First-principles data

## otherwise bare Y2O3(111) slab in the bixbyite structure carrying 9.3 adsorbed HCl per nm², cell area 1.94 nm²
r2SCAN+rVV10 results
remark: a rebuilt layer, which a real surface needn't reach; from a provisional projection
average ICOHP of the intact O–Y back bonds before surface modification (lifted surface O bonded to 2 added H): -4.81 eV
average ICOHP of the intact O–Y back bonds after modification for a lifted surface O atom bonded to 2 added H: -3.26 eV